formula & case & functional & remark & result \\
\hline
α-cristobalite SiO2(101) with 4.9 single silanols per nm² & O atom (in Cl3HMoO2; bonded to O and Mo) of the adsorbed product of the step O-MoCl4* + H2O2 → O-MoCl3(OOH)* + HCl (earlier: MoCl5 binds at O-H and loses Cl as HCl), coverage 0.61 per nm² & r²SCAN ΔSCF on r²SCAN+rVV10 geometries & its lab check passed, but had no case like this; the product may have lower forms; less sure, as electrons probably drifted into a level that the hole pulls down & core-level O 1s binding energy (from the vacuum level of the adsorbate-free surface, calibrated to one measured line) 539.22 eV; core-level O 1s binding-energy shift (relative to the substrate's own line) 1.24 eV; final-state (screening) part of the O 1s shift (relative to the substrate's own line) -1.34 eV \\
clean (-111)-oriented monoclinic HfO2 surface & surface O atom (bonded to 2 Hf, and to Br of the adsorbate; 0.1 Å above the adsorbate-free surface's top heavy atom) beside reacted Br2 (split into Br (on Hf) and Br (on O)), coverage 0.76 per nm² & r²SCAN ΔSCF on r²SCAN+rVV10 geometries & its lab check passed, but had no case like this; other products may be lower; less sure, as electrons probably drifted into a level that the hole pulls down & core-level O 1s binding energy (from the vacuum level of the adsorbate-free surface, calibrated to one measured line) 537.04 eV; core-level O 1s binding-energy shift (relative to the substrate's own line) 1.56 eV; final-state (screening) part of the O 1s shift (relative to the substrate's own line) 0.22 eV \\
clean (0001)-oriented α-Al2O3 surface & surface O atom (bonded to 3 Al, and to Si of the adsorbate; 0.1 Å below the adsorbate-free surface's top heavy atom; one of 2 alike) beside the adsorbed product of the step SiH3* → SiH2* + H* (earlier: SiH3(NiPr2) dissociates at its bond to NiPr2), coverage 0.73 per nm² & PBEsol ΔSCF on r²SCAN+rVV10 geometries & its lab check passed, but had no case like this; the product may have lower forms & core-level O 1s binding energy (from the vacuum level of the adsorbate-free surface, calibrated to one measured line) 536.32 eV; core-level O 1s binding-energy shift (relative to the substrate's own line) 0.85 eV \\